{"compound": "Ti7In", "space_group": "Fm-3m", "method": "DFT-LDA", "remark": "doubtful: it includes the strain energy of another functional's geometry", "formation energy per atom [eV atom⁻¹]": 0.00}
{"compound": "radium copper chloride (RaCu₂Cl₆)", "space_group": "Immm, #71", "system": "on the lattice of RaAg2Cl6", "method": "GGA-PBEsol", "average nearest-neighbor distance [Å]": 2.395, "average distance from the Cu site to its 6 nearest neighbors [Å]": 2.551}
{"compound": "tin dibromide", "space_group": "C2/m, #12", "system": "-1.5% uniaxial strain along [100]", "method": "DFT-LDA", "min. optical phonon freq. at Γ (imag. as negative) [cm^-1]": 31.40}
{"compound": "SrBi2O4", "space_group": "C2/m", "system": "-1.5% biaxial strain in the (100) plane", "method": "rVV10", "min. optical phonon freq. at Γ (imag. as negative) [cm^-1]": 38.10}
{"compound": "francium sodium mercury sulfide (FrNaHgS₂)", "space_group": "I4̄m2, #119", "method": "WC", "computed E_g^dir [eV]": 0.747}
{"compound": "strontium telluride (Sr₄Te₃)", "space_group": "R3̄m, #166", "system": "at 2 GPa", "method": "r2SCAN+rVV10", "mean atomic volume [Å^3/atom]": 38.3}
{"compound": "scandium indium nitride (Sc₃InN₄)", "space_group": "Pmmn, #59", "method": "GGA-PBEsol", "mean atomic volume [Å^3/atom]": 11.5}
{"compound": "Ca2AuCuP2", "space_group": "P-6m2", "system": "-1% biaxial strain in the (10-10) plane", "method": "HSE", "mean atomic volume [Å^3/atom]": 19.6}
{"compound": "Li5InO4", "space_group": "P2/m", "method": "GGA-PBEsol", "compression modulus [GPa]": 99}
{"compound": "Al₃GaS₄F₄", "space_group": "P3m1, #156", "method": "PET-MAD-S 1.6+D3(BJ) (machine-learned potential)", "formation energy per atom [eV atom⁻¹]": -2.12}
{"compound": "Na₂Ga₂Se₃Te", "space_group": "C2, #5", "system": "on the lattice of Ag2Ga2Se3Te", "method": "r²SCAN", "min. optical phonon freq. at Γ (imag. as negative) [cm^-1]": 32.67}
{"compound": "In2GaAl2N5", "space_group": "R3m", "system": "+2% uniaxial strain along [1-100], other dimensions held", "method": "r²SCAN", "remark": "doubtful", "static dielectric constant ε_0": 10.7}
{"compound": "intermetallic NbTaWMo", "space_group": "Pmmm, #47", "method": "PET-MAD-S 1.6 (machine-learned potential)", "formation energy per atom [eV atom⁻¹]": -0.09}
{"compound": "yttrium gold copper germanide (Y₂AuCuGe₂)", "space_group": "P3m1, #156", "method": "vdW-DF3-opt2", "formation energy per atom [eV atom⁻¹]": -0.80}
{"compound": "gadolinium gallium carbide (Gd₃GaC)", "space_group": "Pm3̄m, #221", "method": "HSE", "min. optical phonon freq. at Γ (imag. as negative) [cm^-1]": 63.20}
{"compound": "chromium telluride (Cr₅Te)", "space_group": "Cmmm, #65", "system": "at 8 GPa", "method": "GGA-PBEsol", "mean atomic volume [Å^3/atom]": 12.2}